CsBF4 (space group P4/nbm) by r2SCAN0 => computed E_g 10.94 eV
AlO(OH) (space group R3m) by HSE06+D3 => computed E_g 8.03 eV
KTl2OsO6 (space group C2/m) by rev-vdW-DF2 => computed E_g 0.00 eV
RbCuH2 (space group C2/c) by r2SCAN => computed E_g 1.70 eV